DFT results

Ni$_{3}$O$_{4}$ in Cmmm, neutral oxygen vacancy (4-fold site), 28-atom cell, O-rich growth conditions by DFT (PBEsol) (remark: doubtful: the cells may be in different spin or electronic states, so their differences needn't come from the stated change) -> energy of formation 1.0 eV
ZrNiSi in Imm2, (100) surface, 5.9 Å film by DFT (LDA) (remark: doubtful: it includes the strain energy of another functional's geometry) -> surface energy per unit area 2.6 J/m^2